With r2SCAN, we obtain for monoclinic Cu₂B₂Se₃S (C2) (remark: signs depend on the cell's orientation) an electro-optic coefficient r41 of -0.18 pm/V and an electro-optic coefficient r22 of 0.15 pm/V.